Simulation summary

Crystal; Space group; Theory; Result
Sc8As3Te4S; R-3m; r2SCAN; "reflectance dip wavelength 470 nm; reflectivity at the dip wavelength 29 %"
Cs2TiI5Br; I4mm, No. 107; r²SCAN+rVV10 shifted to the HSE06 gap; "long-wavelength refractive index 2.25; high-frequency relative permittivity 5.08; real refractive index (589 nm) 2.96; birefringence in the long-wavelength limit 0.061; birefringence at 589 nm 0.516; E_onset (direct absorption, α = 1/μm) 1.88 eV"
hafnium cobalt phosphide (HfCo3P2); C2/m, No. 12; r2SCAN; ΔHf -0.80 eV atom⁻¹
lithium uranium nitride (Li3UN3); Pm-3m, No. 221; r2SCAN; "electric field gradient Vzz at Li 0.45 ×10²¹ V/m²; asymmetry parameter η of the Li EFG tensor 0.00; size of the Li NMR quadrupolar coupling CQ 0.436 MHz; highest-frequency Li NQR line 0.218 MHz; electric field gradient Vzz at U 0.00 ×10²¹ V/m²; electric field gradient Vzz at N -1.76 ×10²¹ V/m²"